Computed values

crystal	space group	system	functional	remark	result	measured
MgHg7Zn24S32	Cm	-	r2SCANh	-	calculated band-gap energy 2.52 eV	-
CrTe5	P2/m	-	r2SCAN+rVV10	-	theoretical density 6.54 g/cm³; E_coh 2.85 eV atom⁻¹; electronic density of states at the Fermi level N(EF) 0.22 per eV per atom	-
PrFeCo4	P-6m2	-	r²SCAN	-	bulk elastic modulus 135 GPa	-
BaSrZrNbO6	P4mm	-	PBEsol	-	calculated band-gap energy 0.00 eV	-
Ti4VN4	I4/m	-	r²SCAN	-	γ (most stable face and termination, N-rich limit) 1.66 J/m2; electron work function for the energetically most favorable surface orientation and termination in the nitrogen-rich limit 2.99 eV	-
RuP3	P-1	-	HSE06	-	calculated Eg^dir 2.14 eV; calculated band-gap energy (incl. SOC) 1.96 eV; theoretical density 5.36 g/cm³; E_compound − E_competing phases -13 meV/atom	-
Nb2C	Pnma	interstitial C	r²SCAN	-	binding energy for single-C insertion 0.79 eV; V(host + one C atom) − V(host) 3.6 Å3; change in total cell magnetisation on addition of one carbon atom 0.00 μB	-
LiMg3Ga8	P3m1	-	r²SCAN	-	magnetic moment 0.00 μB/atom	-
lithium oxalate	P2_1/c	-	HSE06	-	calculated band-gap energy 5.10 eV	-
YRhCd2	Cmcm	(010) surface	r²SCAN	-	r2SCAN energy change on adsorption of N2 without dissociation -0.40 eV	-
Hf2CuGe4	Cmcm	-	r²SCAN	-	theoretical density 10.03 g/cm³; E_compound − E_competing phases -7 meV/atom; E_coh 5.04 eV atom⁻¹; electronic density of states at the Fermi level N(EF) 0.26 per eV per atom	-
NaVO2F2	P2_1	-	r²SCAN	-	E_f -2.84 eV atom⁻¹	-
RhSn3	Cmce	-	r²SCAN	-	theoretical density 8.69 g/cm³; E_compound − E_competing phases 33 meV/atom; E_coh 4.04 eV atom⁻¹; electronic density of states at the Fermi level N(EF) 0.29 per eV per atom	-
Cd2Sn2SbAs3	C2	(110)-oriented surface	r2SCAN+rVV10	-	surface energy σ 0.71 J/m2	-
Nb3C2	Fddd	(103)-oriented surface	r²SCAN	-	surface energy σ 2.18 J/m2	-
népouite (nickel silicate hydroxide)	P31m	(10-10)-oriented surface	r2SCAN+U+rVV10	-	surface energy σ 2.01 J/m2	-
magnesium oxide	-	-	PBE0	-	calculated Eg^dir 7.30 eV; theoretical density 3.61 g/cm³; E_compound − E_competing phases -1512 meV/atom	band gap 7.7 eV (approximate), density 3.58 g/cm³ (Irtran 5)
CuHg2InSe4	I-42m	-	HSE06+D3	-	volume per atom 25.9 Å^3/atom	-
RbAg3Te2	C2/m	(111) surface	r²SCAN	-	surface energy σ 0.24 J/m2	-
La4SnTe3	I4/mmm	-	r2SCAN+rVV10	91% if the elements aren't told apart	proportion of the equilibrium particle surface occupied by the dominant facet type 59 %	-
OsAl31	Pm-3m	(211)-oriented surface	r²SCAN	-	surface energy σ 1.11 J/m2	-
Hf2TiO6	P42/mnm	-	r²SCAN	-	E_f -3.59 eV atom⁻¹	-
lithium borocarbide	P-6m2	(0001)-oriented surface	r²SCAN	-	surface energy σ 1.18 J/m2	-
NiCu8	P-3m1	(01-13)-oriented surface	r²SCAN	-	work function φ 4.87 eV	-
Y3Bi8ScTa4O28	P2/m	-	r2SCANh	-	calculated band-gap energy 3.39 eV	-
Sr2MnCl6	P2_1/c	-	r2SCAN+U+rVV10	-	calculated Eg^dir 4.39 eV	-
Ni3ZnN	Pm-3m	(100) surface	r²SCAN	on the NiZn side of (100), with the saddle 0.60 eV below the gas	r2SCAN activation energy for H2 dissociation from the gas phase 0 eV	-
GdRhTe	Pnma	-	r2SCAN+rVV10	-	bulk elastic modulus 104 GPa	-
CrMn6Ge6	P6/mmm	-	r²SCAN	-	E_f -0.09 eV atom⁻¹	-
GdMg2Sn	I4/mmm	-	r²SCAN	the magnetic order is undecided	magnetic moment 2.03 μB/atom	-
quadruple perovskite calcium copper ruthenate	-	(100)-oriented surface	r²SCAN	-	surface energy σ 1.46 J/m2	-
Ba2MgP2	Cmc21	-	r2SCAN+rVV10	-	E_f -1.21 eV atom⁻¹	-